DFT results

When Hf₂Sn₂S₅Te₃ (space group Cm) is calculated with DFT (LDA), the near-Fermi-level density of states (DOS, window half-width ≈ 0.4 eV) is 0.225 states/eV per atom.
We ran v2-sregTM on Cr substituting for Ge in Fe3Ge (space group Fm-3m) (1 in 8) (remark: doubtful) and found that its near-Fermi-level density of states (DOS, window half-width ≈ 0.4 eV) is 0.877 states/eV per atom, its DOS spin polarization near EF is -31.73 %, its total spin moment per cell is 49.03 Bohr magnetons and its highest spin moment of any atom is 2.601 Bohr magnetons.